Computed values

r2SCAN+rVV10 run on cubic Hg3BeTe4 (P-43m) finished: ρ = 7.46 g cm⁻³, signed distance to the hull of all other phases (positive above) = 28 meV/atom, cohesive energy E_c = 2.22 eV atom⁻¹
r²SCAN run on V3Si2O8 (Cmce) finished: ρ = 4.30 g cm⁻³, signed distance to the hull of all other phases (positive above) = 15 meV/atom, cohesive energy E_c = 6.30 eV atom⁻¹
r²SCAN run on orthorhombic Zn3Ti2O7 (Cmc2_1) finished: ρ = 5.49 g cm⁻³, signed distance to the hull of all other phases (positive above) = 68 meV/atom, cohesive energy E_c = 5.23 eV atom⁻¹
r²SCAN run on tetragonal ThCr2Si2C (P4/mmm) finished: ρ = 7.70 g cm⁻³, signed distance to the hull of all other phases (positive above) = 26 meV/atom, cohesive energy E_c = 5.43 eV atom⁻¹, density of states at the Fermi level = 0.58 per eV per atom